Calculated properties

Calculations on TaW3Mo2 (space group P4/mmm) with WC yield a DOS within ~0.4 eV of EF of 0.462 states/eV per atom. With DFT (PBEsol), we obtain for iridium substituting for ruthenium in RuSn2 (space group I4/mcm) (1 out of 8) a DOS within ~0.4 eV of EF of 0.622 states/eV per atom. Calculations on a neutral rhodium monovacancy in La3Rh2Pt7 (space group C2/m) (36-atom supercell) with r2SCAN+rVV10 yield a DOS within ~0.4 eV of EF of 0.671 states/eV per atom. Calculations on bismuth substituting for germanium (9-fold site) in Ca5Ge3H (space group Fmmm) (1 out of 12) with DFT (PBEsol) yield a DOS within ~0.4 eV of EF of 0.448 states/eV per atom. Calculations on Pu2Pt (space group Pnma) with DFT-LDA yield a DOS within ~0.4 eV of EF of 3.486 states/eV per atom, a spin polarization ratio near the Fermi energy of 78.92 % and a highest spin moment of any atom of 4.996 μ_B. With DFT (PBEsol), we obtain for a neutral Al-on-In antisite in InAlNSb (space group P3m1) (36-atom cell) a DOS within ~0.4 eV of EF of 0.258 states/eV per atom. Calculations on barium substituting for strontium in SrPtPd2As (space group C2/m) (1 out of 6) with OFR2 yield a DOS within ~0.4 eV of EF of 0.466 states/eV per atom. Calculations on nickel substituting for palladium (4-fold site) in La2Pd3CuAl4 (space group P-4m2) (1 out of 12) with AM05 yield a DOS within ~0.4 eV of EF of 0.727 states/eV per atom.